DFT results

| crystal | symmetry | functional | remark | result |
|---|---|---|---|---|
| TiP2O6F2 | P-3m1 | r2SCAN and r2SCAN+rVV10 | has imaginary modes | ion-clamped dielectric constant 3.19; real part of the refractive index 1.79; refractive index anisotropy (Δn) 0.249; normal-incidence reflectance below the band gap 0.080; α_e 13.8 Å³ per formula unit; highest infrared-active longitudinal optical mode frequency 1297 1/cm |
| GaAl3N4 | Pm | DFT (r2SCAN) | - | ion-clamped dielectric constant 4.47; phonon contribution to the static permittivity 4.08; real part of the refractive index 2.11; refractive index anisotropy (Δn) 0.039; normal-incidence reflectance below the band gap 0.128; α_e 10.9 Å³ per formula unit |